Computed values

| compound | space group | case | functional | lowest ω_opt(Γ) (< 0 if imaginary) [cm⁻¹] |
|---|---|---|---|---|
| RbIn4I5 | I4/m, No. 87 | biaxially strained by +0.75% in the (001) plane | r2SCAN meta-GGA | 11.97 |